DFT results

Task: estimate the HSE06 result for In7VSe20 (P1).
Answer: calculated least direct gap 1.99 eV